Task: estimate the MACE-MPA-0 (machine-learned potential) result for Ga4AlSb5 (Imm2, no. 44) (sheared by +6.75% between the [001] and [010] axes).
Answer: lowest zone-centre optic mode frequency (negative when imaginary) 45.21 cm⁻¹